First-principles data

compound & symmetry & functional & density [g/cm^3] & decomposition energy (negative if stable) [meV per atom] & cohesion energy [eV per atom] & DOS at E$_F$ [per eV per atom] & measured \\
\hline
beta-Ga & - & r2SCAN & 6.38 & 81 & 2.76 & 0.31 & density = 6.22 g/cm³ (β, monoclinic, 256.85 K, metastable form, at its melting point); Ga (phase not stated): cohesive energy = 66 kcal/mol (heat of vaporization to atoms) \\
ScTaGe & P4/nmm & r2SCAN & 8.72 & -8 & 5.96 & 0.45 & - \\